EAM (force field) gives WCo(112̄0) surface (space group No. 187) (8.1 Å thick film) a surface energy σ of 2.41 J/m².
LDA gives rock-salt PbSe (space group Fm-3m) a bulk modulus of 60 GPa. When it is measured, the bulk modulus is 54.1 GPa (298 K).
HSE06 predicts that Ba2Se3S (space group P1) (remark: doubtful: it includes the strain energy of another functional's geometry) has a ΔH_mix relative to BaS₂ (C2/c) and BaSe₂ (C2/c) of 11.17 meV atom⁻¹.
LDA gives Fe₅Pt₃Ni₄ (space group No. 6) (remark: doubtful: it includes the strain energy of another functional's geometry) an E_form of -0.07 eV per atom.
PBE predicts that SnGe₃(112̄0) surface (space group No. 160) (H-terminated 8.5 Å slab) has an ionization energy of 4.53 eV.
r²SCAN+D3(BJ) gives neutral antisite Te on the Bi sublattice (site 2 of 2) in PbBi₄Te₇ (space group No. 164) (36 atoms per supercell, pure elements as reference) an E_form of 1.59 eV.
r²SCAN+D3(BJ) gives Nb4S3Se4Te (space group Cm) a V/N of 21.9 A^3/atom.
PBE predicts that PtAuSn₄ (space group No. 166) (remark: doubtful) has a DOS within ~0.4 eV of E_F of 0.487 states/eV per atom.